formula & symmetry & functional & magnetization M [μB/atom] \\
\hline
Ca2PbIrO6 & Pc & r2SCAN meta-GGA & 0.00 \\
alpha-BaZn2As2 & Pnma & DFT (PBE) & 0.00 \\
C2H4OBr2 & P21212 & r²SCAN+D4 & 0.00 \\
Ta2Mo2O11 & R-3m & r²SCAN+U & 0.00 \\
CsCaAlF$_6$ & F$\bar{4}$3m, no. 216 & HSE06 hybrid DFT & 0.00 \\
Si$_2$O(BO$_3$)$_2$ & Cm, no. 8 & r2SCAN meta-GGA & 0.00 \\
InVCl$_2$F$_2$ & P4/mmm, no. 123 & r²SCAN+U & 0.00 \\
Mn$_6$Pt$_7$Ga$_2$ & I4mm, no. 107 & r2SCAN meta-GGA & 0.00 \\